Simulation summary

| Formula | Space group | Case | Theory | Electron affinity [eV] |
|---|---|---|---|---|
| Cs6O2ICl | P-6m2 | (11-20) surface, 12.2 Å film | SCAN | 0.7 |